Computed values

PH3 adsorbed on Ge(111), with one H on each top Ge atom, coverage 0.80 per nm², intact; r²SCAN+rVV10; shortest non-bonded adsorbate P to surface H distance: 2.91 Å; largest change in P-H bond length on adsorption: 0.001 Å